First-principles data

compound & space group & system & method & magnetic moment of Mo [μB] \\
\hline
Cu & Fm-3m & solute Mo on the (111) surface, unreconstructed, with the B step (close-packed, with a triangular microfacet), on the vicinal (332) surface with terraces 11.7 Å wide, one Mo per 7.6 Å of step, with Mo in place of a top-layer Cu atom at the step's foot & PBEsol & 0.0 \\